r2SCAN run on LaRuAl5 (P4/mmm) finished: nearest neighbours (Ru–Al) = 2.55 Å, nearest neighbours (La–Al) = 3.09 Å
r2SCAN run on Ca3Au7Sn2Ge2 (Imm2) finished: nearest neighbours (Au–Ge) = 2.52 Å, nearest neighbours (Sn–Ge) = 2.74 Å, nearest neighbours (Au–Sn) = 2.80 Å, nearest neighbours (Au–Au) = 2.90 Å, nearest neighbours (Ca–Au) = 3.01 Å
r2SCAN+U run on Mn2HfGe4O12 (P4/nbm) finished: nearest neighbours (Ge–O) = 1.73 Å, nearest neighbours (Mn–O) = 2.12 Å, nearest neighbours (Hf–O) = 2.20 Å
r2SCAN run on TiNb2Mo6 (P-1) finished: nearest neighbours (Mo–Mo) = 2.67 Å, nearest neighbours (Ti–Mo) = 2.71 Å, nearest neighbours (Nb–Mo) = 2.73 Å
r2SCAN run on NdMnB4 (Pbam) finished: nearest neighbours (B–B) = 1.72 Å, nearest neighbours (Mn–B) = 2.29 Å, nearest neighbours (Nd–B) = 2.69 Å
r2SCAN run on W3Al2Si4 (C2) finished: nearest neighbours (W–Si) = 2.52 Å, nearest neighbours (Al–Si) = 2.54 Å, nearest neighbours (Si–Si) = 2.54 Å
r2SCAN run on MgZrIn2 (Cmmm) finished: nearest neighbours (Mg–In) = 3.14 Å, nearest neighbours (Zr–In) = 3.14 Å
r2SCAN+rVV10 run on C16H32CoN6O14 (P-1) finished: nearest neighbours (H–O) = 0.97 Å, nearest neighbours (H–C) = 1.08 Å, nearest neighbours (C–O) = 1.25 Å, nearest neighbours (N–N) = 1.31 Å, nearest neighbours (N–C) = 1.36 Å, nearest neighbours (Co–O) = 2.07 Å
r2SCAN+U+rVV10 run on YFe2Br8 (Cm) finished: nearest neighbours (Fe–Br) = 2.28 Å, nearest neighbours (Y–Br) = 2.72 Å
r2SCAN run on Nb6GeSb (Pm-3) finished: nearest neighbours (Nb–Nb) = 2.58 Å, nearest neighbours (Nb–Ge) = 2.91 Å, nearest neighbours (Nb–Sb) = 2.92 Å
r2SCAN run on Zn4TlP3 (R-3m) finished: nearest neighbours (Zn–P) = 2.34 Å, nearest neighbours (Tl–P) = 3.33 Å
r2SCAN+rVV10 run on C12H16N6O10 (P-1) finished: nearest neighbours (H–O) = 0.98 Å, nearest neighbours (H–N) = 1.04 Å, nearest neighbours (C–H) = 1.08 Å, nearest neighbours (C–O) = 1.22 Å, nearest neighbours (N–N) = 1.31 Å, nearest neighbours (C–N) = 1.33 Å